DFT results

When the Mg_Ga-S_P complex in gallium(III) phosphide (GaP) (charge 0, atom: P with 3 Ga at 2.32 to 2.34 Å and 1 Mg at 2.45 Å, 2.5 Å from the defect) is calculated with DFT-r2SCAN, the ground-state Bader charge of P is -1.05 e and the shift in the QTAIM atomic charge of P from its value in the defect-free crystal is -0.25 e.